DFT results

Calculations on AlInGa2S6 (space group R3) with SCAN (remark: doubtful: it includes the strain energy of another functional's geometry) yield a mixing energy relative to InGaS$_{3}$ and AlGaS$_{3}$ in the R3c structure of 1.878 meV atom⁻¹.